Simulation summary

When C12H17OP (space group P21) is calculated with r²SCAN+rVV10, the dE_g/dP is -79.0 meV/GPa, the computed dE_g/d ln V is 0.94 eV, the computed dE_g^dir/d ln V is 0.72 eV and the bulk modulus under hydrostatic loading is 11.9 GPa.